Calculated properties

Task: estimate the DFT (PBEsol) result for Rb4H3I (space group Pm-3m) (remark: doubtful: the cell and its end members may not have kept one structure).
Answer: mixing energy relative to RbI and RbH in the Fm3̄m structure 120.0 meV/atom

Q: What does PET-OMAD-S (machine-learned potential) give for Rb2HI (space group P4/mmm) (remark: doubtful: the cell and its end members may not have kept one structure)?
A: The mixing energy relative to RbI and RbH in the Fm3̄m structure is 91.44 meV/atom.

Task: estimate the PET-OMAD-S (machine-learned potential) result for Rb4HI3 (space group Pm-3m) (remark: doubtful: the cell and its end members may not have kept one structure).
Answer: mixing energy relative to RbI and RbH in the Fm3̄m structure 50.35 meV/atom